First-principles data

r²SCAN gives cubic Ti₂OsRu₃Si₂ (Pn3̄m, cubic) a mixing enthalpy with respect to Fm3̄m TiRu₂Si and Fm3̄m TiOs₂Si of 0.167 meV atom⁻¹.